First-principles data

When rhodium thermal ALD on the Rh(111) surface by alternating RhH(CO)4 and N2O pulses (doses: 10 Pa for 2 s then 100 Pa for 10 s, with 5 s purges) is calculated with a mean-field microkinetic model on rev-vdW-DF2 (worse than guessing on published processes) (remark: this model missed its lab check; the model has no sink for the precursor's carbon, so any that stays limits growth; rests on which adsorbates are assumed to crowd each other; the precursor may go on decomposing, so the real window may end far lower), the lower limit of the ALD temperature window (scanned from 50 to 400 °C) is 50 °C.